DFT results

When tetragonal Nb5Fe (P4/mmm) is calculated with DFT-r2SCAN, the volume is 17.0 Å³ per atom.